Relaxed structures from a DFT study of C on O's site next to interstitial Na in SiO2 (P3221)

They can include metastable forms and reference structures, such as a clean host or a free molecule. Learned potentials proposed many of the starting structures, and made any amorphous part.

A periodic cell (CNaO95Si48, net moment 1 μB), relaxed in HSE06:
145
Lattice="-12.4556 4.3147 0 -2.4911 -12.9442 0 7.4733 4.3147 10.9336" pbc="T T T"
Si -3.697 -6.361 0.048
Si -8.726 -6.33 0.012
Si -6.177 -2.051 0.018
Si -1.188 -2.083 0.097
O -4.826 -10.752 0.46
O -9.745 -1.804 0.712
O -7.247 2.555 0.666
O -2.321 -11.468 0.835
O -2.307 -6.154 0.804
O -12.335 -6.148 0.794
O -7.326 -6.038 0.764
O -4.768 -1.784 0.76
O -12.21 2.379 0.82
Si -1.342 0.942 0.877
O -4.814 1.734 1.038
O -9.81 -6.821 1.092
O -4.837 -6.831 1.121
O -12.242 -2.513 1.088
O -7.259 -2.542 1.111
O -2.299 -2.617 1.151
O -9.687 1.821 1.171
Na -4.753 -9.025 1.831
Si -8.679 -2.273 1.828
Si -6.213 2.04 1.784
Si -11.208 -6.579 1.86
Si -1.175 -6.6 1.88
Si -6.253 -6.511 1.851
Si -3.715 -2.322 1.865
Si -11.096 2.019 1.919
O -1.726 0.415 2.337
O -6.671 -7.944 2.497
O -4.237 -3.704 2.503
O -9.161 -3.633 2.544
O -6.71 0.695 2.505
O -11.615 -7.957 2.579
O -1.571 -7.948 2.621
O -11.492 0.646 2.65
O -1.02 -5.378 2.926
O -6.024 3.191 2.896
O -11.039 -5.414 2.959
O -6.093 -5.441 3.027
O -8.534 -1.123 2.952
O 1.445 -1.101 2.998
O -3.581 -1.231 3.051
O -3.392 -9.838 3.167
Si -7.605 -8.656 3.632
Si -2.591 -0.068 3.599
Si -2.512 -8.706 3.744
Si -10.094 -4.323 3.668
Si -5.119 -4.334 3.694
Si -0.087 -4.319 3.686
Si -7.606 -0.009 3.65
Si -10.075 4.324 3.703
O -8.53 -7.543 4.317
O -1.014 -3.173 4.333
O -3.483 1.097 4.271
O -3.419 -7.477 4.372
O -11.006 -3.214 4.391
O -6.047 -3.211 4.372
O -8.535 1.086 4.378
O 1.48 1.133 4.402
O -6.634 -0.684 4.748
O -1.6 -0.651 4.728
O -4.15 3.592 4.712
O -9.157 -5.038 4.773
O -4.162 -4.995 4.8
O -9.138 3.61 4.809
O -1.488 -9.209 4.922
O 0.758 -5.027 4.854
Si -1.128 -2.011 5.445
Si -3.643 2.226 5.418
Si -8.639 -6.399 5.456
Si -3.617 -6.357 5.484
Si 1.292 -6.387 5.516
Si -6.161 -2.042 5.474
Si -8.651 2.243 5.499
Si 1.356 2.294 5.52
O -7.194 -6.142 6.114
O -2.221 -6.037 6.228
O -9.729 -1.752 6.178
O -4.737 -1.801 6.182
O 0.292 -1.771 6.168
O -7.218 2.498 6.185
O -2.261 2.51 6.181
O 2.791 2.453 6.247
O -4.74 1.762 6.522
O -4.698 -6.842 6.59
O -7.239 -2.485 6.589
O 2.757 -2.534 6.636
O -2.203 -2.441 6.562
O 0.26 1.818 6.612
O -7.169 6.034 6.591
O 0.255 -6.863 6.654
Si -6.129 -6.552 7.257
Si -1.177 -6.566 7.331
Si -8.661 -2.215 7.287
Si -3.63 -2.245 7.269
Si 1.324 -2.246 7.311
Si 3.873 1.972 7.32
Si -6.126 2.068 7.29
Si -1.177 2.062 7.285
O -4.01 -3.663 7.938
O -1.704 -7.917 8.027
O 3.274 -7.89 7.98
O 0.81 -3.602 8.015
O 3.387 0.612 8.032
O -1.662 0.691 7.986
O -4.126 5.069 8.027
O -6.62 0.743 8.073
O -6.016 -5.338 8.315
O 3.939 -5.374 8.405
O -3.546 -1.097 8.402
O 1.448 -1.104 8.445
O -1.071 3.208 8.42
O -5.975 3.259 8.369
O -1.043 -5.415 8.461
O 4.05 3.1 8.456
Si -5.024 -4.288 9.022
Si 2.31 -8.575 9.085
Si -0.129 -4.28 9.131
Si -7.587 0.028 9.147
Si -2.625 0.031 9.094
Si 2.396 -0.002 9.14
Si -0.142 4.312 9.129
Si -5.081 4.371 9.119
O 1.144 -7.527 9.552
O -5.894 -3.08 9.621
O -1.052 -3.17 9.839
O 1.473 1.13 9.816
O -3.563 1.151 9.775
O -1.094 5.402 9.84
O -6.035 5.482 9.812
O 3.9 -3.213 9.872
O -4.207 -5.014 10.209
O -1.717 -0.651 10.241
O 0.805 -4.979 10.267
O -6.716 -0.695 10.294
O 3.297 -0.681 10.296
O 0.8 3.626 10.251
O -4.173 3.666 10.251
C 5.799 3.931 10.556
Si 1.145 -6.473 10.765
Si -6.188 -2.105 10.869
Si -3.696 2.281 10.926
Si -1.21 6.582 10.929

A periodic cell (CNaO95Si48, charge -1), relaxed in HSE06:
145
Lattice="-12.4556 4.3147 0 -2.4911 -12.9442 0 7.4733 4.3147 10.9336" pbc="T T T"
Si -8.695 -6.327 0.039
Si -6.182 -2.061 0.002
Si -1.236 -2.03 0.049
Si -8.708 2.269 0.006
O -4.839 -10.788 0.488
O -2.278 -6.077 0.706
O -4.777 -1.859 0.748
O -9.79 -1.794 0.73
O -7.291 2.594 0.697
O -12.35 -6.143 0.779
O -7.303 -6.046 0.81
Si -1.369 0.846 0.816
O -12.234 2.344 0.791
O -2.373 -11.385 0.873
O -4.872 1.677 0.941
O -9.815 -6.808 1.089
O -4.784 -6.781 1.065
O -2.269 -2.714 1.141
O -12.276 -2.581 1.073
O -7.295 -2.545 1.071
Na -3.886 -8.99 1.223
O -9.713 1.785 1.162
Si -11.223 -6.577 1.844
Si -1.225 -6.615 1.824
Si -8.697 -2.274 1.816
Si -3.669 -2.343 1.829
Si -6.209 2.036 1.753
Si -6.186 -6.548 1.855
Si -11.138 1.996 1.886
O -1.618 0.424 2.366
O -6.592 -7.974 2.478
O -1.782 -7.966 2.476
O -4.201 -3.702 2.529
O -9.182 -3.637 2.523
O -6.73 0.699 2.481
O -11.636 -7.959 2.556
O -11.528 0.622 2.628
O -1.032 -5.452 2.924
O -11.061 -5.414 2.949
O -8.527 -1.138 2.949
O -5.954 3.167 2.869
O -6.015 -5.479 3.041
O -3.55 -1.212 2.983
O 1.435 -1.127 2.977
O -3.688 -9.662 3.235
Si -7.529 -8.675 3.597
Si -2.55 -0.069 3.558
Si -7.605 -0.009 3.633
Si -2.65 -8.644 3.742
Si -0.116 -4.353 3.657
Si -10.095 -4.337 3.657
Si -5.103 -4.319 3.703
Si -10.093 4.305 3.675
O -8.483 -7.563 4.268
O -6.07 -3.195 4.335
O -1.061 -3.226 4.313
O -3.454 1.077 4.259
O -3.329 -7.326 4.428
O -10.998 -3.236 4.405
O -8.548 1.073 4.364
O 1.463 1.113 4.382
O -9.129 -5.064 4.723
O -6.621 -0.668 4.731
O -1.612 -0.691 4.724
O -4.143 3.587 4.739
O -1.539 -9.228 4.798
O 0.748 -5.042 4.821
O -9.144 3.598 4.779
O -4.181 -4.903 4.886
Si -8.633 -6.433 5.413
Si -1.152 -2.057 5.422
Si -3.617 2.211 5.394
Si 1.288 -6.385 5.509
Si -6.169 -2.038 5.455
Si -8.652 2.237 5.477
Si 1.347 2.314 5.461
Si -3.609 -6.259 5.56
O -7.208 -6.179 6.116
O 0.28 -1.84 6.132
O -4.748 -1.817 6.182
O -9.74 -1.711 6.16
O -7.215 2.48 6.156
O -2.254 2.493 6.196
O 2.786 2.53 6.16
O -2.239 -5.925 6.339
O -4.726 1.736 6.494
O -7.207 6.019 6.514
O -4.7 -6.819 6.617
O 0.228 -6.843 6.629
O -7.257 -2.471 6.557
O -2.216 -2.48 6.553
O 2.76 -2.528 6.625
O 0.277 1.855 6.59
Si -6.144 -6.553 7.271
Si -3.636 -2.255 7.267
Si 1.317 -2.261 7.288
Si -8.683 -2.223 7.268
Si 3.853 2.036 7.258
Si -6.107 2.065 7.254
Si -1.156 2.069 7.286
Si -1.165 -6.534 7.372
O 3.241 -7.894 7.911
O 3.306 0.671 7.93
O -1.704 -7.906 8.018
O -4.026 -3.652 7.969
O 0.834 -3.605 8.031
O -1.613 0.693 8.002
O -6.598 0.743 8.055
O -4.106 5.069 8.061
O -6.045 -5.315 8.298
O -5.969 3.264 8.321
O 3.945 -5.367 8.378
O -3.512 -1.091 8.383
O 1.417 -1.085 8.391
O 4.046 3.138 8.396
O -1.054 3.215 8.422
O -0.995 -5.425 8.533
Si -5.063 -4.282 9.033
Si 2.35 -8.58 9.118
Si -7.58 0.032 9.11
Si -2.59 0.025 9.094
Si 2.36 0.038 9.059
Si -0.127 4.322 9.132
Si -5.109 4.377 9.12
Si -0.08 -4.277 9.177
O 1.182 -7.45 9.468
O -5.924 -3.066 9.626
O -3.542 1.135 9.774
O 1.429 1.134 9.776
O -1.077 5.412 9.845
O -6.073 5.471 9.787
O -1.014 -3.16 9.861
O 3.913 -3.203 9.852
O -4.257 -5.021 10.219
O -1.687 -0.654 10.249
O 3.306 -0.639 10.183
O 0.814 3.633 10.25
O 0.856 -4.952 10.31
O -6.751 -0.68 10.304
O -4.226 3.631 10.255
C 5.766 3.917 10.542
Si 1.168 -6.486 10.751
Si -6.226 -2.108 10.88
Si 3.791 -1.973 10.905
Si -3.726 2.258 10.925

A periodic cell (CNaO95Si48, charge -1), relaxed in HSE06:
145
Lattice="-12.4556 4.3147 0 -2.4911 -12.9442 0 7.4733 4.3147 10.9336" pbc="T T T"
Si -8.724 -6.334 0.026
Si -6.177 -2.073 0
Si -1.237 -2.037 0.042
O -4.835 -10.786 0.446
O -2.299 -6.143 0.743
O -9.772 -1.797 0.706
O -4.777 -1.85 0.749
O -7.276 2.569 0.667
O -12.354 -6.143 0.772
O -7.341 -6.035 0.808
Si -1.36 0.852 0.795
O -12.235 2.327 0.785
O -2.358 -11.418 0.853
O -4.85 1.675 0.952
O -9.83 -6.827 1.081
O -4.829 -6.79 1.088
O -2.273 -2.72 1.135
O -12.258 -2.554 1.065
O -7.286 -2.558 1.073
O -9.706 1.805 1.166
Na -4.65 -9.017 1.669
Si -6.205 2.028 1.74
Si -11.236 -6.58 1.839
Si -1.2 -6.624 1.838
Si -8.693 -2.275 1.806
Si -3.67 -2.344 1.826
Si -6.229 -6.508 1.86
Si -11.137 2.003 1.884
O -1.646 0.446 2.345
O -6.605 -7.954 2.494
O -1.657 -7.978 2.544
O -4.213 -3.702 2.523
O -9.184 -3.632 2.523
O -6.72 0.7 2.485
O -11.643 -7.96 2.557
O -11.507 0.629 2.639
O -5.967 3.181 2.842
O -11.059 -5.416 2.94
O -1.029 -5.424 2.905
O -8.528 -1.13 2.932
O -6.06 -5.446 3.042
O -3.544 -1.221 2.986
O 1.415 -1.113 2.969
O -3.554 -9.745 3.282
Si -2.552 -0.064 3.548
Si -7.564 -8.671 3.604
Si -7.612 -0.004 3.629
Si -10.104 -4.333 3.651
Si -5.113 -4.309 3.702
Si -0.111 -4.342 3.655
Si -10.112 4.314 3.672
Si -2.565 -8.661 3.752
O -8.508 -7.558 4.271
O -6.069 -3.185 4.341
O -1.051 -3.208 4.309
O -8.554 1.085 4.349
O -3.466 1.077 4.251
O -3.342 -7.355 4.382
O -11.009 -3.231 4.393
O 1.45 1.132 4.372
O -9.149 -5.06 4.728
O -6.641 -0.664 4.737
O -1.602 -0.673 4.711
O -4.155 3.575 4.717
O 0.735 -5.042 4.826
O -9.172 3.603 4.781
O -1.491 -9.198 4.87
O -4.189 -4.929 4.862
Si -8.643 -6.424 5.42
Si -1.152 -2.04 5.416
Si -3.644 2.198 5.396
Si 1.278 -6.388 5.505
Si -3.617 -6.292 5.524
Si -6.183 -2.03 5.461
Si -8.67 2.241 5.471
Si 1.348 2.307 5.479
O -7.206 -6.169 6.096
O 0.271 -1.823 6.146
O -7.235 2.499 6.15
O -4.762 -1.805 6.183
O -9.749 -1.72 6.156
O -2.286 2.485 6.201
O 2.786 2.467 6.19
O -2.248 -5.962 6.308
O -2.229 -2.464 6.536
O -4.763 1.727 6.481
O -7.194 6.009 6.531
O -4.711 -6.85 6.58
O 0.222 -6.854 6.627
O -7.269 -2.476 6.559
O 2.746 -2.542 6.614
O 0.255 1.841 6.583
Si -6.145 -6.562 7.249
Si -3.646 -2.252 7.258
Si 1.312 -2.267 7.292
Si -8.698 -2.238 7.268
Si 3.863 1.993 7.282
Si -6.141 2.057 7.253
Si -1.174 2.058 7.279
Si -1.179 -6.55 7.357
O 3.222 -7.919 7.891
O -4.024 -3.658 7.949
O -1.717 -7.914 8.02
O 0.821 -3.616 8.023
O 3.346 0.621 7.964
O -6.654 0.739 8.036
O -1.625 0.679 7.992
O -4.129 5.062 8.028
O -6.027 -5.332 8.281
O -5.976 3.247 8.327
O 3.92 -5.395 8.39
O -3.529 -1.095 8.38
O 1.428 -1.106 8.408
O 4.041 3.102 8.413
O -1.067 3.202 8.416
O -1.019 -5.427 8.508
Si -5.055 -4.29 9.019
Si 2.347 -8.605 9.109
Si -7.606 0.012 9.118
Si -2.608 0.023 9.086
Si 2.381 0.004 9.087
Si -0.139 4.306 9.128
Si -5.114 4.373 9.107
Si -0.098 -4.289 9.161
O 1.164 -7.482 9.45
O -5.913 -3.08 9.619
O 3.881 -3.226 9.849
O -3.55 1.144 9.757
O 1.45 1.116 9.783
O -1.094 5.388 9.846
O -6.077 5.465 9.78
O -1.022 -3.167 9.854
O -4.238 -5.031 10.196
O -1.713 -0.66 10.243
O 3.302 -0.678 10.226
O -4.209 3.645 10.234
O 0.807 3.614 10.241
O 0.83 -4.977 10.298
O -6.717 -0.689 10.263
C 5.767 3.911 10.534
Si 1.162 -6.513 10.722
Si -6.228 -2.109 10.867
Si 3.777 -2.031 10.932
Si -3.716 2.27 10.908
Si -1.233 6.575 10.928

A periodic cell (CNaO95Si48, net moment 1 μB), relaxed in DD-r2SCAN (41.7% exact exchange):
145
Lattice="-12.2604 4.2471 0 -2.4521 -12.7414 0 7.3562 4.2471 10.7833" pbc="T T T"
Si -3.647 -6.264 0.039
Si -6.068 -1.997 0.011
Si -1.149 -2.041 0.065
O -4.713 -10.54 0.434
O -7.088 2.508 0.612
O -2.243 -6.07 0.746
O -12.076 -6.039 0.717
O -7.164 -5.931 0.678
O -9.555 -1.791 0.652
O -4.646 -1.755 0.706
O -11.961 2.335 0.73
O -2.238 -11.274 0.842
Si -1.291 0.954 0.857
O -4.735 -6.761 1.134
O -9.598 -6.721 1.117
O -12.015 -2.482 1.103
O -7.102 -2.507 1.122
O -4.686 1.728 1.074
O -2.209 -2.572 1.153
O -9.485 1.775 1.185
Si -11.019 -6.502 1.822
Si -1.161 -6.538 1.844
Si -6.161 -6.421 1.804
Si -8.536 -2.268 1.79
Si -3.633 -2.297 1.828
Si -6.11 1.988 1.762
Na -4.753 -8.921 1.897
Si -10.915 1.95 1.869
O -1.704 0.393 2.281
O -6.643 -7.829 2.427
O -4.174 -3.671 2.435
O -6.628 0.639 2.429
O -11.474 -7.88 2.481
O -1.589 -7.898 2.522
O -9.04 -3.628 2.463
O -11.362 0.578 2.544
O -1.048 -5.363 2.929
O -8.433 -1.149 2.932
O -5.986 3.106 2.899
O -10.893 -5.379 2.953
O -6.024 -5.374 2.985
O -3.533 -1.225 3.017
O 1.387 -1.139 2.973
O -3.378 -9.748 3.181
Si -2.566 -0.049 3.542
Si -7.547 -8.51 3.586
Si -9.967 -4.258 3.609
Si -5.061 -4.263 3.625
Si -0.128 -4.263 3.619
Si -7.522 -0.015 3.589
Si -9.956 4.245 3.63
Si -2.501 -8.596 3.685
O -8.459 -7.391 4.247
O -1.034 -3.09 4.217
O -3.454 1.124 4.168
O -3.397 -7.347 4.254
O -10.868 -3.12 4.271
O -5.977 -3.127 4.262
O -8.44 1.1 4.268
O 1.422 1.14 4.289
O -9.043 -4.912 4.746
O -4.122 -4.896 4.746
O -6.565 -0.64 4.712
O -1.6 -0.601 4.691
O -4.113 3.583 4.663
O 0.721 -4.902 4.809
O -9.025 3.588 4.757
O -1.48 -9.039 4.868
Si -3.578 2.222 5.331
Si -8.504 -6.267 5.392
Si -3.553 -6.254 5.386
Si 1.28 -6.26 5.42
Si -6.06 -1.996 5.389
Si -1.104 -1.964 5.353
Si -8.512 2.226 5.406
Si 1.342 2.263 5.43
O -7.039 -6.04 5.985
O 0.329 -1.752 6.028
O -9.533 -1.718 6.032
O -7.067 2.466 6.038
O -2.143 -5.962 6.083
O -4.625 -1.78 6.05
O 2.788 2.392 6.108
O -2.193 2.489 6.064
O -4.63 1.732 6.448
O -4.585 -6.748 6.515
O -7.09 -2.466 6.521
O -2.128 -2.416 6.494
O 0.288 1.781 6.542
O 0.297 -6.756 6.58
O 2.755 -2.495 6.57
O -7.009 5.964 6.565
Si -6.024 -6.483 7.145
Si -1.147 -6.491 7.213
Si -8.526 -2.215 7.167
Si -3.566 -2.242 7.157
Si 1.309 -2.235 7.195
Si 3.811 1.921 7.227
Si -6.032 2.004 7.167
Si -1.154 2.009 7.178
O 3.166 -7.818 7.796
O -3.973 -3.655 7.787
O -1.67 0.64 7.831
O -1.691 -7.839 7.872
O 0.772 -3.587 7.857
O 3.314 0.558 7.894
O -6.563 0.674 7.884
O -4.094 4.93 7.854
O -5.943 -5.313 8.236
O 3.84 -5.354 8.319
O -3.521 -1.126 8.306
O 1.387 -1.12 8.344
O -5.919 3.148 8.282
O -1.073 3.114 8.337
O -1.061 -5.366 8.356
O 3.908 3.029 8.376
Si 2.235 -8.446 8.944
Si -4.974 -4.231 8.893
Si -0.164 -4.214 8.988
Si -7.504 0.015 8.997
Si -2.625 0.027 8.955
Si 2.322 -0.009 9.01
Si -0.162 4.244 8.996
Si -5.033 4.284 8.974
O 1.115 -7.374 9.419
O -5.833 -3.006 9.441
O -1.078 -3.085 9.647
O 1.421 1.149 9.637
O -3.553 1.161 9.593
O -5.973 5.41 9.626
O 3.806 -3.136 9.68
O -1.102 5.358 9.654
O -4.165 -4.894 10.106
O 0.758 -4.863 10.144
O -1.733 -0.602 10.127
O -4.131 3.637 10.129
O 0.767 3.613 10.143
O 3.196 -0.652 10.189
O -6.619 -0.646 10.154
C 5.72 3.894 10.386
Si 1.141 -6.336 10.626
Si -6.069 -2.044 10.698
Si -1.229 -1.963 10.778
Si -3.636 2.255 10.764
Si -1.181 6.497 10.773

A periodic cell (CNaO95Si48, charge -1), relaxed in DD-r2SCAN (41.7% exact exchange):
145
Lattice="-12.2604 4.2471 0 -2.4521 -12.7414 0 7.3562 4.2471 10.7833" pbc="T T T"
Si -8.573 -6.216 0.039
Si -6.062 -2.011 0.007
Si -1.19 -2.002 0.026
Si -8.551 2.255 0.01
O -4.717 -10.593 0.432
O -7.109 2.536 0.636
O -12.099 -6.021 0.724
O -2.206 -6.026 0.683
O -9.582 -1.778 0.671
O -4.65 -1.823 0.712
O -11.978 2.278 0.708
O -7.176 -5.927 0.766
Si -1.302 0.852 0.791
O -2.269 -11.23 0.87
O -4.724 1.634 0.987
O -9.624 -6.73 1.122
O -4.699 -6.648 1.105
O -12.028 -2.539 1.106
O -7.126 -2.518 1.096
O -2.176 -2.672 1.151
O -9.496 1.77 1.2
Na -4.515 -8.837 1.601
Si -6.089 1.978 1.732
Si -1.186 -6.551 1.816
Si -11.046 -6.499 1.822
Si -6.109 -6.404 1.841
Si -8.544 -2.266 1.787
Si -3.581 -2.316 1.807
Si -10.949 1.936 1.852
O -1.597 0.422 2.316
O -6.498 -7.848 2.436
O -6.642 0.659 2.434
O -11.506 -7.876 2.48
O -1.722 -7.899 2.454
O -4.141 -3.665 2.478
O -9.055 -3.626 2.455
O -11.362 0.56 2.55
O -5.878 3.105 2.848
O -1.046 -5.402 2.924
O -8.417 -1.156 2.934
O -10.905 -5.378 2.955
O -5.979 -5.373 3.038
O -3.482 -1.209 2.967
O 1.356 -1.148 2.961
O -3.59 -9.61 3.29
Si -2.513 -0.042 3.512
Si -7.448 -8.521 3.561
Si -9.965 -4.266 3.609
Si -0.14 -4.283 3.606
Si -7.526 -0.005 3.59
Si -9.995 4.238 3.618
Si -2.59 -8.529 3.706
Si -5.045 -4.226 3.661
O -8.381 -7.388 4.181
O -1.056 -3.12 4.21
O -3.426 1.106 4.166
O -3.338 -7.205 4.292
O -10.857 -3.134 4.292
O -5.989 -3.085 4.252
O -8.465 1.097 4.264
O 1.39 1.141 4.28
O -9.015 -4.931 4.712
O -6.565 -0.608 4.721
O -1.594 -0.623 4.698
O -9.058 3.582 4.744
O -4.099 3.573 4.704
O -1.509 -9.025 4.813
O 0.707 -4.913 4.8
O -4.139 -4.806 4.841
Si -1.118 -1.993 5.346
Si -3.561 2.197 5.327
Si -8.487 -6.294 5.354
Si 1.278 -6.259 5.428
Si -6.071 -1.971 5.397
Si -8.528 2.228 5.398
Si 1.333 2.29 5.398
Si -3.549 -6.167 5.457
O -7.046 -6.066 5.999
O 0.316 -1.803 6.03
O -9.542 -1.683 6.031
O 2.789 2.447 6.044
O -7.076 2.463 6.015
O -4.638 -1.773 6.07
O -2.2 2.458 6.107
O -2.154 -5.873 6.178
O -4.639 1.695 6.423
O -4.586 -6.731 6.545
O -7.105 -2.442 6.517
O -2.144 -2.444 6.486
O 0.303 1.817 6.54
O -7.038 5.919 6.476
O 0.275 -6.746 6.571
O 2.753 -2.493 6.574
Si -6.035 1.996 7.14
Si -6.034 -6.484 7.169
Si 1.305 -2.251 7.202
Si -8.55 -2.225 7.168
Si -3.571 -2.248 7.164
Si -1.135 2.008 7.2
Si 3.806 1.953 7.169
Si -1.137 -6.469 7.258
O 3.135 -7.834 7.731
O -3.983 -3.65 7.812
O 3.25 0.586 7.796
O -1.699 -7.827 7.88
O 0.797 -3.6 7.892
O -1.613 0.631 7.867
O -6.583 0.675 7.867
O -4.079 4.926 7.889
O -5.957 -5.298 8.236
O -5.912 3.142 8.249
O 3.825 -5.357 8.321
O -3.485 -1.127 8.306
O 1.373 -1.118 8.334
O 3.932 3.028 8.324
O -1.025 -5.375 8.425
O -1.059 3.115 8.358
Si -4.999 -4.221 8.912
Si 2.293 -8.477 8.976
Si -0.117 -4.225 9.044
Si -7.517 0.014 8.987
Si -2.591 0.016 8.971
Si 2.313 0.019 8.952
Si -0.151 4.249 9.016
Si -5.057 4.282 8.983
O 1.145 -7.344 9.324
O -5.835 -2.983 9.453
O -3.529 1.145 9.6
O 1.403 1.151 9.612
O -6.011 5.386 9.611
O -1.025 -3.085 9.695
O 3.8 -3.128 9.678
O -1.092 5.357 9.68
O -4.189 -4.897 10.118
O 3.243 -0.606 10.099
O -4.172 3.603 10.138
O 0.799 -4.875 10.194
O -6.629 -0.629 10.151
O -1.712 -0.613 10.153
O 0.784 3.613 10.154
C 5.697 3.866 10.379
Si 1.163 -6.395 10.595
Si -6.106 -2.037 10.715
Si 3.738 -1.953 10.77
Si -3.655 2.236 10.773

A periodic cell (CNaO95Si48, net moment 1 μB), relaxed in r2SCAN:
145
Lattice="-12.2978 4.2601 0 -2.4596 -12.7802 0 7.3787 4.2601 10.8319" pbc="T T T"
Si -6.075 -1.997 0.012
Si -3.679 -6.333 0.058
Si -1.131 -2.02 0.053
O -4.688 -10.503 0.449
O -7.144 -5.935 0.616
O -9.548 -1.792 0.619
O -7.069 2.513 0.584
O -2.249 -6.12 0.744
O -12.065 -6.043 0.679
O -4.627 -1.745 0.684
O -11.95 2.361 0.692
Si -3.733 -11.792 0.859
O -2.201 -11.31 0.868
O -9.581 -6.741 1.143
O -12.021 -2.477 1.119
O -4.749 -6.887 1.17
O -2.175 -2.573 1.17
O -7.089 -2.526 1.156
O -9.472 1.772 1.218
O -4.644 1.804 1.153
Si -11.034 -6.526 1.821
Si -6.193 -6.466 1.79
Si -8.552 -2.284 1.793
Si -3.625 -2.302 1.83
Si -6.125 1.996 1.784
Si -1.152 -6.57 1.854
Si -10.934 1.955 1.872
Na -4.936 -9.099 2.189
O -1.704 0.404 2.287
O -6.777 -7.848 2.42
O -4.17 -3.698 2.422
O -6.626 0.605 2.416
O -1.536 -7.957 2.533
O -11.503 -7.927 2.459
O -9.067 -3.663 2.455
O -11.4 0.563 2.528
O -10.944 -5.411 2.984
O -6.054 -5.405 2.98
O -1.079 -5.382 2.954
O -8.481 -1.16 2.954
O -3.555 -1.228 3.041
O 1.375 -1.148 2.999
O -6.094 3.1 2.966
O -3.314 -9.847 3.224
Si -7.653 -8.523 3.622
Si -10.011 -4.265 3.624
Si -5.079 -4.283 3.619
Si -0.142 -4.266 3.628
Si -7.545 -0.019 3.598
Si -2.58 -0.035 3.556
Si -9.987 4.266 3.638
Si -2.471 -8.641 3.703
O -3.421 -7.385 4.231
O -6.013 -3.135 4.248
O -1.06 -3.071 4.207
O -3.483 1.162 4.158
O -8.57 -7.409 4.309
O -10.93 -3.102 4.256
O -8.47 1.124 4.257
O 1.425 1.171 4.285
O -1.613 -0.564 4.735
O -4.132 3.626 4.667
O -9.088 -4.889 4.8
O -4.137 -4.909 4.762
O 0.714 -4.881 4.847
O -6.59 -0.63 4.751
O -9.049 3.628 4.791
O -1.45 -9.029 4.933
Si -3.559 -6.288 5.386
Si 1.286 -6.262 5.436
Si -6.078 -2.013 5.406
Si -1.103 -1.952 5.373
Si -8.529 2.245 5.421
Si -3.594 2.252 5.353
Si -8.543 -6.258 5.451
Si 1.361 2.277 5.463
O -7.037 -6.038 5.983
O -9.538 -1.714 6.029
O 0.357 -1.736 6.023
O -7.067 2.499 6.047
O -2.128 -5.988 6.072
O -4.62 -1.792 6.052
O 2.823 2.378 6.149
O -2.186 2.533 6.069
O -4.58 -6.798 6.54
O -2.107 -2.43 6.541
O -4.629 1.74 6.492
O 0.323 -6.782 6.625
O -7.097 -2.513 6.558
O 2.786 -2.518 6.604
O 0.3 1.771 6.58
O -6.995 6.02 6.683
Si -6.035 -6.519 7.163
Si -1.149 -6.523 7.236
Si -3.571 -2.265 7.186
Si -8.554 -2.247 7.19
Si 1.319 -2.248 7.214
Si -6.054 2.004 7.203
Si -1.162 2.011 7.201
Si 3.825 1.922 7.311
O 3.141 -7.875 7.804
O -3.979 -3.702 7.8
O -1.698 0.62 7.826
O -4.123 4.907 7.84
O -1.695 -7.892 7.886
O 0.761 -3.621 7.851
O -6.594 0.641 7.88
O 3.357 0.526 7.97
O -5.968 -5.364 8.293
O -1.096 -5.393 8.399
O 3.837 -5.408 8.372
O -3.561 -1.148 8.358
O 1.374 -1.138 8.388
O -5.964 3.133 8.356
O -1.097 3.104 8.393
O 3.857 3.041 8.476
Si -4.991 -4.253 8.931
Si 2.22 -8.461 9.005
Si -0.186 -4.219 9.009
Si -7.537 0.001 9.027
Si -2.654 0.03 8.984
Si -5.057 4.3 9.007
Si -0.17 4.253 9.036
Si 2.321 -0.03 9.077
O 1.105 -7.364 9.492
O -5.866 -3.008 9.453
O -1.12 -3.07 9.645
O -3.593 1.186 9.604
O -6.001 5.452 9.644
O 3.792 -3.147 9.686
O 1.406 1.158 9.667
O -1.127 5.388 9.674
O -4.173 -4.883 10.176
O 0.75 -4.83 10.196
O -6.626 -0.626 10.204
O -1.747 -0.569 10.182
O 0.766 3.645 10.209
O -4.129 3.687 10.181
O 3.156 -0.678 10.302
C 5.747 3.936 10.435
Si 1.168 -6.301 10.698
Si -6.067 -2.042 10.733
Si -1.224 -1.952 10.807
Si -3.635 2.28 10.8
Si -1.17 6.522 10.821
